Simulation summary

Crystal & Symmetry & Theory & Reflectance at a wavelength of 450 nm [%] & Reflectance at a wavelength of 550 nm [%] & Reflectance at a wavelength of 633 nm [%] & Reflectance at a wavelength of 650 nm [%] \\
\hline
orthorhombic PtYGe$_{2}$ & #71 & r2SCAN & 47 & 48 & 50 & 50 \\
Mg3Pd2PtGa3 & P-62m & r2SCAN & 71 & 80 & 80 & 80 \\
Sr3InO & C2/c & r²SCAN+rVV10 & 38 & 42 & 46 & 46 \\
rhombohedral NiCoFe$_{6}$ & #166 & r2SCAN & 56 & 59 & 57 & 58 \\
orthorhombic In$_{2}$Ba$_{3}$Si$_{3}$ & #63 & r2SCAN & 52 & 50 & 48 & 48 \\
tetragonal In$_{9}$Y$_{2}$Ca & #123 & r2SCAN & 72 & 76 & 76 & 76 \\
tetragonal Ga$_{4}$Mg$_{2}$Ge & #139 & r2SCAN & 70 & 68 & 68 & 68 \\
Sr6CaSn3N2 & Cmmm & r2SCAN & 38 & 39 & 36 & 36 \\
Y6PdCu5 & Cmmm & r2SCAN & 32 & 41 & 47 & 51 \\
tetragonal Ga$_{5}$RuSc & #123 & r2SCAN & 49 & 50 & 52 & 53 \\
monoclinic TaZr$_{2}$C$_{2}$ & #15 & r2SCAN & 42 & 45 & 47 & 48 \\
monoclinic Pb$_{2}$AgSrCl$_{8}$ & #10 & r²SCAN+rVV10 & 10 & 12 & 11 & 11 \\